At the DFT-PBE level, hexagonal B$_2$Be$_2$TaV (#187) shows a near-Fermi-level density of states (DOS, window half-width ≈ 0.2 eV) of 0.128 states/eV per atom.
According to MACE-MPA-0 (machine-learned potential), rhombohedral ordered Mg$_{0.625}$Zn$_{0.375}$S (#160) (under 5 GPa pressure) has a mean atomic volume of 16.5 Å^3/atom.